Simulation summary

Pb2HgSnTeSe3 (Pm, monoclinic); PET-MAD-S 1.6 (machine-learned potential) (remark: doubtful: the cell and its end members may not have kept one structure); excess enthalpy over a mechanical mixture of P2/m Pb2HgSnTe4 and P2/m Pb2HgSnSe4: 1.426 meV per atom
Pb2HgSnTe2Se2 (P2/m); PET-MAD-S 1.6 (machine-learned potential) (remark: doubtful: the cell and its end members may not have kept one structure); excess enthalpy over a mechanical mixture of P2/m Pb2HgSnTe4 and P2/m Pb2HgSnSe4: 8.080 meV per atom